Simulation summary

At the r2SCAN level, the (110) surface plane of RbKCl₂ (rubidium potassium chloride) (Fm3̄m) (5.4 Å thick layer) shows an ionization energy of 5.82 eV.
According to PBEsol, the (100) surface plane of ferrous sulphate (Pmn2₁) (5.9 Å thick layer) (remark: not the ground state) has an ionization energy of 5.10 eV.
According to r2SCAN, a neutral vacant oxygen site (Va(O)) in Sc₃IrO (scandium iridium oxide) (Cmcm) (30-atom supercell, referenced to the pure elements) has an E_form of 6.55 eV.
According to r2SCAN+SOC, La₃PSe₂ (C2/m) (remark: doubtful: it includes the strain energy of another functional's geometry) has a formation energy per atom of -2.18 eV per atom.
At the PBEsol level, the (100) surface plane of VTe₄ (vanadium telluride) (P4/mcc) (19.1 Å thick layer) shows an E_vac − EF of 4.68 eV.
At the PBEsol level, a neutral vacant tellurium site (Va(Te)) (5-fold site) in CaLa₆Te₈ (calcium lanthanum telluride) (I4/mmm) (calculated in a cell of 30 atoms) shows a mean density of states in a window of roughly ±0.4 eV centred on EF of 0.562 states/eV per atom.
At the PBEsol level, B substituting for Si (next to 3 Ge and 1 Sn) in Si2GeSn (R-3m) (1 in 16) shows a substitutional energy of 1.12 eV.
According to r2SCAN, a magnesium substitutional on copper (Mg(Cu)) in BeCu₂I₄ (beryllium copper iodide) (I4̄2m) (1-in-10 replacement) (remark: doubtful) has a maximum site-projected spin moment of 0.420 μB.
At the r2SCAN level, the (110) surface plane of M-yttrium tantalate (9.5 Å thick layer) shows an E_vac − E_CBM of 1.07 eV.
According to HSE06, the (010) surface of IrPdSi2 (P21/m) (3.5 Å film) has a mean density of states in a window of roughly ±0.2 eV centred on EF of 0.329 states/eV per atom.
At the MS0 level, a neutral vacant potassium site (Va(K)) in CsKAgSb (cesium potassium silver antimonide) (Ama2) (calculated in a cell of 32 atoms) shows a maximum site-projected spin moment of 0.083 μB.
According to HSE06, the (010) surface plane of Cd₃HgSeTe₃ (Cm) (4.5 Å thick layer) has a calculated minimum direct band gap of 2.479 eV.